Simulation summary

crystal  space group  functional  result
Mn₂CoS₂O₄  #8  r2SCAN+rVV10  average distance between O and its 3 nearest neighbours 1.892 angstrom; average distance between S and its 3 nearest neighbours 2.312 angstrom
Ir₂Cu₂S₃O₃  #8  DFT (r2SCAN)  average distance between O and its 3 nearest neighbours 2.000 angstrom; average distance between S and its 3 nearest neighbours 2.277 angstrom
Sn₄O₃Se₃Te₂  #6  r2SCAN+rVV10  average distance between O and its 3 nearest neighbours 2.177 angstrom
Bi₄S₃O₃  #9  DFT-PBEsol  average distance between O and its 3 nearest neighbours 2.259 angstrom; average distance between S and its 3 nearest neighbours 2.812 angstrom
SnSO  #74  DFT (r2SCAN)  average distance between O and its 3 nearest neighbours 2.138 angstrom